1. Bi1 In1 Se5 W1 (P-1, triclinic): r²SCAN+rVV10 enthalpy of formation -0.54 eV/atom